GGA-PBEsol gives silver tetrathiophosphate in Pmn2_1, no. 31 (under biaxial strain of +1% in the (100) plane, other dimensions fixed) a lowest optical phonon frequency at Γ (imaginary shown as negative) of 33.01 1/cm. PBEsol0 gives nickel pyroarsenate in C2/m, no. 12 (15 GPa) a lowest optical phonon frequency at Γ (imaginary shown as negative) of -132.2 1/cm.